| Formula | Space group | Case | measured | Method | Remark | Result |
|---|---|---|---|---|---|---|
| TiNbGa₂As₂ | P4mm | at the lattice parameters of TiNbSi₂As₂ | - | PET-OMAD-S (machine-learned potential) | - | elastic stiffness coefficient c44 66.58 GPa; ν (Hill average) 0.300; longitudinal sound velocity vl (polycrystalline) 5.763 km/s; shear sound speed (polycrystalline) 3.080 km/s; Debye temperature from elastic constants 409.9 K |
| V₂WCr₂ | R3̄m | - | - | PET-OMat-S (machine-learned potential) | - | elastic stiffness coefficient c44 87.17 GPa; ν (Hill average) 0.355; longitudinal sound velocity vl (polycrystalline) 5.688 km/s; shear sound speed (polycrystalline) 2.697 km/s; Debye temperature from elastic constants 382.1 K |
| Pd₃FePt₄ | P4/mmm | at the lattice parameters of Mn₃FePt₄ | - | PET-OMat-S (machine-learned potential) | - | elastic stiffness coefficient c44 111.8 GPa; ν (Hill average) 0.289; longitudinal sound velocity vl (polycrystalline) 3.412 km/s; shear sound speed (polycrystalline) 1.859 km/s; Debye temperature from elastic constants 252.0 K |
| HfCuSiP | P4/nmm | - | - | MACE-MPA-0 (machine-learned potential) | - | elastic stiffness coefficient c44 89.81 GPa; ν (Hill average) 0.250; longitudinal sound velocity vl (polycrystalline) 5.877 km/s; shear sound speed (polycrystalline) 3.395 km/s; Debye temperature from elastic constants 453.2 K |
| YMn₂B₂ | I4/mmm | - | - | MACE-MPA-0 (machine-learned potential) | - | elastic stiffness coefficient c44 98.16 GPa; ν (Hill average) 0.186; longitudinal sound velocity vl (polycrystalline) 5.801 km/s; shear sound speed (polycrystalline) 3.604 km/s; Debye temperature from elastic constants 515.3 K |
| Y₄Zn₃Ga | R3̄m | - | - | PET-OMat-S (machine-learned potential) | - | elastic stiffness coefficient c44 30.68 GPa; ν (Hill average) 0.250; longitudinal sound velocity vl (polycrystalline) 4.302 km/s; shear sound speed (polycrystalline) 2.483 km/s; Debye temperature from elastic constants 289.0 K |
| MnCoF₆ | R3̄ | - | - | MACE-MPA-0 (machine-learned potential) | not the ground state | elastic stiffness coefficient c44 42.33 GPa; ν (Hill average) 0.158; longitudinal sound velocity vl (polycrystalline) 4.697 km/s; shear sound speed (polycrystalline) 2.993 km/s; Debye temperature from elastic constants 416.4 K |
| Mg₇Bi₂ | P3̄1m | - | - | PET-MAD-S 1.6 (machine-learned potential) | - | elastic stiffness coefficient c44 16.28 GPa; ν (Hill average) 0.334; longitudinal sound velocity vl (polycrystalline) 3.833 km/s; shear sound speed (polycrystalline) 1.912 km/s; Debye temperature from elastic constants 220.2 K |
| La₂Sn₂O₅Se₂ | I4/mmm | - | - | MACE-MPA-0+D3(BJ) (machine-learned potential) | - | elastic stiffness coefficient c44 29.43 GPa; ν (Hill average) 0.285; longitudinal sound velocity vl (polycrystalline) 4.727 km/s; shear sound speed (polycrystalline) 2.591 km/s; Debye temperature from elastic constants 324.0 K |
| MnSe | P6₃/mmc | - | MnSe (cubic, Fm-3m): Debye temperature 360 K | DFT (r2SCAN) | not the ground state; doubtful: it relaxed to a cell whose proportions differ from the given one's by over 8% | elastic stiffness coefficient c44 23.90 GPa; maximum atom-resolved spin moment 4.498 μB; ν (Hill average) 0.321; longitudinal sound velocity vl (polycrystalline) 4.585 km/s; shear sound speed (polycrystalline) 2.354 km/s; Debye temperature from elastic constants 285.9 K |
| Cu₅Ge | R32 | - | - | MACE-MPA-0 (machine-learned potential) | - | elastic stiffness coefficient c44 37.70 GPa; ν (Hill average) 0.360; longitudinal sound velocity vl (polycrystalline) 4.536 km/s; shear sound speed (polycrystalline) 2.119 km/s; Debye temperature from elastic constants 305.8 K |
| Cs₂CdF₄ | I4/mmm | - | - | DFT (r2SCAN) | - | elastic stiffness coefficient c44 8.79 GPa; ν (Hill average) 0.330; longitudinal sound velocity vl (polycrystalline) 3.393 km/s; shear sound speed (polycrystalline) 1.709 km/s; Debye temperature from elastic constants 206.4 K |
| BaMn₂PAs | I4mm | - | - | MACE-MPA-0 (machine-learned potential) | - | elastic stiffness coefficient c44 51.84 GPa; ν (Hill average) 0.261; longitudinal sound velocity vl (polycrystalline) 4.837 km/s; shear sound speed (polycrystalline) 2.752 km/s; Debye temperature from elastic constants 338.5 K |
| In₂SnTe | I4̄2d | - | - | DFT (PBEsol) | - | elastic stiffness coefficient c44 20.58 GPa; ν (Hill average) 0.310; longitudinal sound velocity vl (polycrystalline) 3.202 km/s; shear sound speed (polycrystalline) 1.680 km/s; Debye temperature from elastic constants 169.6 K |
| Pt₂Cu₃ | R3̄m | - | - | EAM (force field) | - | elastic stiffness coefficient c44 40.59 GPa; ν (Hill average) 0.370; longitudinal sound velocity vl (polycrystalline) 3.829 km/s; shear sound speed (polycrystalline) 1.741 km/s; Debye temperature from elastic constants 247.8 K |
| V2CrIr9 | P4/mmm | - | - | SevenNet-0 (machine-learned potential) | - | elastic stiffness coefficient c44 115.1 GPa; ν (Hill average) 0.372; longitudinal sound velocity vl (polycrystalline) 4.752 km/s; shear sound speed (polycrystalline) 2.147 km/s; Debye temperature from elastic constants 298.3 K |